Calculated properties

LiNiC2O6 (space group R-3)
functional: r2SCAN
remark: doubtful: two programs disagree under PBEsol
maximum atom-resolved spin moment: 1.219 Bohr magnetons